Computed values

* gaseous SiHFBrI⁺, doublet, cation of: bromofluoroiodosilane: ωB97X-D3(BJ) Br-Si-I angle 84 degrees, F-Si-H angle 114 degrees, F-Si-I angle 110 degrees, H-Si-I angle 114 degrees